Calculated properties

[transition-state theory on HSE06-D3(BJ)//r2SCAN+rVV10] dried a-SiO2 substrate with strained Si exposed at the surface and free OH at 1.4 groups/nm², reaction SiMe3(NMe2) → SiMe3* + NMe2* (opening one of the surface's Si-O bonds; SiMe3(NMe2) = (dimethylamino)trimethylsilane), 10 Pa gas pressure, 1.45 nm² cell (remark: r2SCAN+rVV10 missed its lab check on sticking probabilities; a lower path may exist; an unconfirmed saddle; one patch of a glass that a learned potential made; the slab has a lower form; with estimated vibrations): activation energy of the reaction from the adsorbed state, from the local Arrhenius slope at 250 °C = 0.90 eV, log10 of the first-order rate constant for reaction of the adsorbed species, in s⁻¹, at 250 °C = 6.1, log10 kr (reverse reaction, kr in s⁻¹) at 250 °C = -14.4, log10 of the reaction probability per surface collision at 250 °C = 0.0